Q: What does rev-vdW-DF2//PBE0-D3(BJ) give for the gas-phase reaction MoOF2 → MoOF + F?
A: The reaction enthalpy at 298 K is 575.0 kJ/mol.

Q: What does r²SCAN-D4//ωB97X-D3(BJ) give for the gas-phase abstraction Ir(EtCp)(cod) + H → Ir(cyclo[C(CH2CH2)CHCHCHCH])(cod) + H2 (cod: 1,5-cyclooctadiene) (remark: the same calculation in ωB97M-V missed its lab check on transition metals' reaction enthalpies)?
A: The reaction enthalpy at 298 K is -26.4 kJ/mol.

Task: estimate the r²SCAN-D4//PBE0-D3(BJ) result for the gas-phase reaction CH3CCN(CH3)CH3 → CH3N(CH3)CCCH2 + H (remark: not checked against measurements).
Answer: reaction enthalpy at 298 K 334.7 kJ/mol

Task: estimate the CCSD(T)//ωB97X-D3(BJ) result for the gas-phase silylation Sn(CH3)4 + SiH4 → Sn(SiH3)(CH3)3 + CH4 (remark: not checked against measurements).
Answer: reaction enthalpy at 298 K -36.4 kJ/mol